According to HSE06+rVV10 on r2SCAN+rVV10 geometries, one Ca atom on free-standing single-layer 1H-MoS2 with a lone substitutional Nb on one Mo position (as-landed position, N_sheet = 81 with PBC) (remark: the spin state depends on the k-mesh) has a highest filled level relative to the vacuum (on the atom's side) of -3.35 eV and a lowest empty level relative to the vacuum (on the atom's side) of -3.07 eV.
At the r2SCAN+rVV10 level, one Zr atom on free-standing monolayer 1T-HfSe2 with two Se vacancies, one in each face and as close as they can be (where it lands, in a periodic sheet of 46 atoms) (remark: the spin state depends on the k-mesh) shows a highest filled level relative to the vacuum (on the atom's side) of -4.57 eV and a lowest empty level relative to the vacuum (on the atom's side) of -4.41 eV.
According to r2SCAN+rVV10, one Cs atom on free-standing monolayer 1H-MoSe2 with a vacancy of one Mo and three of its Se neighbours (cut from the upper face) (where it lands from above, in a periodic sheet of 77 atoms) has a highest filled level relative to the vacuum (on the atom's side) of -4.36 eV and a lowest empty level relative to the vacuum (on the atom's side) of -3.85 eV.
At the r2SCAN+rVV10 level, one Hf atom on free-standing monolayer h-BN with a four-atom hole (one N and its three neighbours) whose 6 rim atoms are replaced by O (where it lands, in a periodic sheet of 68 atoms) shows a highest filled level relative to the vacuum (on the atom's side) of -2.67 eV and a lowest empty level relative to the vacuum (on the atom's side) of -1.30 eV.